Calculated properties

At the DFT (r2SCAN) level, CoFe4Pd15 [P4/mmm] shows an electrons per atom (filled shells, Fe 3d) of 6.3, a band centre from the Fermi level (filled shells, Fe 3d) of -4.11 eV, an electrons per atom (filled shells, Co 3d) of 7.5, a band centre from the Fermi level (filled shells, Co 3d) of -2.66 eV, an electrons per atom (filled shells, Pd 4d) of 9.3 and a band centre from the Fermi level (filled shells, Pd 4d) of -2.96 eV.

According to DFT (r2SCAN), CrPt2Rh5 [I4/mmm] has a colour CIELAB (L*) of 90, a colour CIELAB (a*) of 1, a colour CIELAB (b*) of 2 and a colour CIELAB (C*) of 2.

At the DFT (r2SCAN) level, AgLa2Pt4Si3 [P-4m2] shows a volume of 19 Å³/atom.

At the DFT (r2SCAN) level, AgAl2Ca8 [Immm] shows an energy of formation of -0.1 eV/atom.

According to DFT (r2SCAN), As2CaCr [R-3m] (remark: metallic, and in good metals electrons carry most of the heat) has a bulk over shear modulus of 2.31, a longitudinal sound speed of 4.80 km/s, a transverse sound speed of 2.51 km/s, a mean sound speed of 2.81 km/s, a Debye temperature of 305 K and a minimum lattice thermal conductivity of 0.73 W/(m K).

At the DFT (r2SCAN) level, AmLa3O7 [Cmcm] shows a mean Bader charge (La) of 2.15 e, a mean Bader charge (Am) of 2.42 e and a mean Bader charge (O) of -1.27 e.

At the DFT (r2SCAN) level, GaHfRh [P-62m] shows a colour CIELAB (L*) of 76, a colour CIELAB (a*) of -1, a colour CIELAB (b*) of -3 and a colour CIELAB (C*) of 3.

At the r2SCAN+U level, Fe3O8Te [P2] shows a gap slope with pressure of 8.8 meV/GPa, a calculated gap slope with log volume of -1.68 eV, a calculated least direct gap slope with log volume of -2.07 eV, a log moment slope with log volume of 0.17 and a hydrostatic bulk modulus of 191 GPa.

According to r2SCAN+rVV10, C17H12O4 [P-1] has a volume of 10 Å³/atom.

According to DFT (r2SCAN), HfMo6V5 [Immm] has a states at Fermi level with spin-orbit coupling of 0.84 per eV per atom.

According to DFT (r2SCAN), Ti2MnAg [P4/mmm] has an interband ε2 (3 eV) of 23 and an interband ε2 (5 eV) of 8.0.

According to r2SCAN+rVV10, Br6CsPbTm [P312] has a field gradient Vzz (Br) of -9.89 ×10²¹ V/m², a field gradient's asymmetry (Br) of 0.50, a quadrupole coupling size (Br) of 73.8 MHz and a highest NQR line (Br) of 38.4 MHz.

At the DFT (r2SCAN) level, Sc3NiAu2Zn3 [P-62m] shows an interband ε2 (0.5 eV) of 85, an interband ε2 (0.75 eV) of 48, an interband ε2 (1 eV) of 34, an interband ε2 (1.25 eV) of 21, an interband ε2 (1.5 eV) of 16 and an interband ε2 (2 eV) of 18.

At the r2SCAN+rVV10 level, AgIn5S8 [P-42m] shows an energy above hull of 64 meV/atom, a cohesive energy of 3.60 eV/atom and a density of 4.43 g/cm³. In the lab, Ag0.5In2.5S4 (alloy, spinel, Fd-3m) shows a density of 4.92 g/cm³ (X-ray density).

At the r2SCAN+rVV10 level, Rb2TlCaCl5 [P4/mmm] shows an electron density of states mass of 2.1 m_e, an effective density of conduction states at 300 K of 7.7e+19 per cm³, a distance to the next conduction band of 1.26 eV, a hole mass of 1.2 m_e, a hole density of states mass of 1.8 m_e and an effective density of valence states at 300 K of 6e+19 per cm³.

At the DFT (r2SCAN) level, Au2ZnSn2 [P21/m] shows a states at the Fermi level per eV per atom of its element (Au 5d) of 0.087, a states at the Fermi level per eV per atom of its element (Zn 3d) of 0.006, a states at the Fermi level per eV per atom of its element (Sn 5s) of 0.088 and a states at the Fermi level per eV per atom of its element (Sn 5p) of 0.44.

At the hybrid DFT (HSE06) level, BaCr2MnO8 [P-3m1] shows a calculated band gap of 2.7 eV.

At the hybrid DFT (HSE06) level, O10P2Ti2Zn [Fdd2] shows a calculated least direct gap of 4.71 eV and a calculated band gap with spin-orbit coupling of 4.71 eV.

At the hybrid DFT (HSE06) level, Ba2SrSb2 [P21/c] shows a calculated band gap of 1.8 eV.

According to DFT (r2SCAN), P2Ru3Ta [Pmc2_1] has a nearest neighbours (Ru–P) of 2.24 Å and a nearest neighbours (Ta–P) of 2.53 Å.

At the r2SCAN shifted to the HSE06 gap with spin–orbit coupling level, Bi6Cl3FO7 [Pnma] shows a refractive index at 589 nm (along a) of 2.37, a refractive index at 589 nm (along b) of 2.51 and a refractive index at 589 nm (along c) of 2.36.

At the DFT (r2SCAN) level, Au6MnPd5 [Cmmm] shows a net moment of 0.4 μB/atom.

According to r2SCAN+rVV10, Ba3OSi [Pm-3m] has an electrons per atom (filled shells, Ba 5p) of 5.9, a band centre from the Fermi level (filled shells, Ba 5p) of -14.07 eV, an electrons per atom (filled shells, Si 3p) of 4.2, a band centre from the Fermi level (filled shells, Si 3p) of -0.97 eV, an electrons per atom (filled shells, O 2p) of 5.3 and a band centre from the Fermi level (filled shells, O 2p) of -4.01 eV.

According to DFT (r2SCAN), F6GeRb2 [P6_3mc] has a shear modulus of 12.4 GPa, a Young's modulus of 31.9 GPa, a Poisson ratio of 0.29, a density of 4.06 g/cm³, a hydrostatic bulk modulus of 25.2 GPa and a universal anisotropy index of 0.01.